First-principles data

Compound; Space group; Case; Functional; Result; experiment
zinc-blende GeSi; -; -; GGA-PBEsol; "shear modulus (Hill average) 57.52 GPa; Young's modulus (Hill average) 139.6 GPa; energy relative to the P-6m2 structure -4.18 meV/atom; Poisson's ratio (Hill average) 0.213; Vickers hardness (empirical estimate) 8.686 GPa"; -
marcasite-type As2Ru; -; -; PET-MAD-S 1.6 (machine-learned potential); "shear modulus (Hill average) 116.1 GPa; Young's modulus (Hill average) 275.0 GPa"; -
Zn2SSe; R3m; -; Stillinger-Weber (force field); "shear modulus (Hill average) 34.29 GPa; Young's modulus (Hill average) 90.50 GPa; elastic constant C11 123.9 GPa; elastic constant C12 59.73 GPa; elastic constant C13 59.57 GPa; elastic constant C33 150.2 GPa"; -
Al2O6ScY; No. 164; -; SevenNet-l3i5 (machine-learned potential); "shear modulus (Hill average) 85.11 GPa; Young's modulus (Hill average) 220.4 GPa; elastic constant C11 261.8 GPa; elastic constant C12 125.5 GPa; elastic constant C13 142.6 GPa; elastic constant C33 270.0 GPa"; -
Cd3BeS2Se2; Cmm2; -; r²SCAN; "shear modulus (Hill average) 22.39 GPa; Young's modulus (Hill average) 59.96 GPa; Poisson's ratio (Hill average) 0.339; longitudinal speed of sound in a polycrystal 4.300 km/s; transverse speed of sound in a polycrystal 2.123 km/s"; -
AlGa2P3; P3m1; on the lattice of AlGa2As3; r²SCAN; "shear modulus (Hill average) 49.14 GPa; Young's modulus (Hill average) 111.9 GPa; elastic constant C11 122.4 GPa; elastic constant C12 19.45 GPa; elastic constant C13 12.48 GPa"; -
FeLaSe3; No. 221; -; SevenNet-l3i5 (machine-learned potential); "shear modulus (Hill average) 19.81 GPa; Young's modulus (Hill average) 54.34 GPa; elastic constant C11 119.9 GPa; elastic constant C12 45.66 GPa; elastic constant C44 12.66 GPa; Poisson's ratio (Hill average) 0.371"; -
zinc-blende MgSe; -; -; PET-MAD-S 1.6 (machine-learned potential); "shear modulus (Hill average) 17.41 GPa; Young's modulus (Hill average) 46.50 GPa; energy relative to the wurtzite structure 2.00 meV/atom; Poisson's ratio (Hill average) 0.336; longitudinal speed of sound in a polycrystal 4.653 km/s; transverse speed of sound in a polycrystal 2.315 km/s"; -
cubic spinel Ge3N4; -; -; PET-OMat-S (machine-learned potential); "shear modulus (Hill average) 159.2 GPa; Young's modulus (Hill average) 381.0 GPa; elastic constant C11 351.1 GPa; elastic constant C12 138.8 GPa; elastic constant C44 208.8 GPa; Poisson's ratio (Hill average) 0.197"; shear modulus 141 GPa (γ, spinel, nanoindentation)
O6TiZn2Zr; No. 146; -; SevenNet-0 (machine-learned potential); "shear modulus (Hill average) 40.62 GPa; Young's modulus (Hill average) 106.3 GPa; elastic constant C11 211.1 GPa; elastic constant C12 107.5 GPa; elastic constant C13 45.73 GPa; elastic constant C33 100.3 GPa"; -
CsCl-type MgPd; -; -; PET-MAD-S 1.6 (machine-learned potential); "shear modulus (Hill average) 30.72 GPa; Young's modulus (Hill average) 82.91 GPa; elastic constant C11 106.3 GPa; elastic constant C12 84.66 GPa; elastic constant C44 59.67 GPa; Poisson's ratio (Hill average) 0.350"; -
zinc-blende SiSn; -; -; GFN1-xTB (tight binding); "shear modulus (Hill average) 23.60 GPa; Young's modulus (Hill average) 63.05 GPa; elastic constant C11 85.35 GPa; elastic constant C12 53.26 GPa; elastic constant C44 30.56 GPa; Poisson's ratio (Hill average) 0.336"; -
Ga3InN3Sb; No. 25; -; GFN1-xTB (tight binding); "shear modulus (Hill average) 38.59 GPa; Young's modulus (Hill average) 101.8 GPa; Poisson's ratio (Hill average) 0.319; longitudinal speed of sound in a polycrystal 4.774 km/s; transverse speed of sound in a polycrystal 2.462 km/s; elastic Debye temperature 326.4 K"; -
Ir3NiSi4; No. 146; -; MACE-MPA-0 (machine-learned potential); "shear modulus (Hill average) 82.35 GPa; Young's modulus (Hill average) 222.6 GPa; elastic constant C11 373.1 GPa; elastic constant C12 198.1 GPa; elastic constant C13 181.1 GPa; elastic constant C33 385.9 GPa"; -
HgSSeZn; No. 160; -; Stillinger-Weber (force field); "shear modulus (Hill average) 28.27 GPa; Young's modulus (Hill average) 74.82 GPa; elastic constant C11 110.9 GPa; elastic constant C12 51.19 GPa; elastic constant C13 48.55 GPa; elastic constant C33 117.2 GPa"; -
Hf2Zr2NbN5; R-3m; -; PET-OMat-S (machine-learned potential); "shear modulus (Hill average) 131.2 GPa; Young's modulus (Hill average) 334.7 GPa; elastic constant C11 410.6 GPa; elastic constant C12 152.8 GPa; elastic constant C13 183.6 GPa; elastic constant C33 374.4 GPa"; -